Simulation summary

Task: estimate the r2SCAN meta-GGA result for CaMgAl4 (F-43m).
Answer: density of states within about 0.4 eV of the Fermi energy 0.484 states/eV per atom

Task: estimate the r2SCAN meta-GGA result for a neutral scandium vacancy defect (Vac(Sc)) in Cu₂ScCaGe₂ (P3̄m1) (supercell size: 24 atoms).
Answer: density of states within about 0.4 eV of the Fermi energy 0.339 states/eV per atom